First-principles data

zinc-blende ZnSe (F-43m), (110) surface, 15.9 Å film; PBE; specific surface energy 0.38 J/m^2; vs expt.: surface energy 0.6 J/m² ((110) face, fracture energy, fracture experiments)
ordered Al₀.₈Ga₀.₂As₀.₂Sb₀.₈ (Cm, #8); LAK; calculated energy gap 1.15 eV
Ba₃AlAs₃ (Cmce, #64), neutral copper interstitial, 28-atom cell, from the pure elements; r2SCAN (remark: doubtful: it includes the strain energy of another functional's geometry); ΔEf 1.44 eV
ZnSnSb₂, film, in (110) orientation,, about 9 Å thick; PBEsol; lattice parameter a 7.714 angstrom; cell length b 7.714 angstrom; mean nearest-neighbor separation 2.669 angstrom; separation of the outermost nuclei along the surface normal 7.276 angstrom